Calculated properties

With HSE06@PBE, we obtain for LiBiHf$_2$O$_6$ [R3, No. 146] a theoretical lowest direct bandgap of 4.372 eV.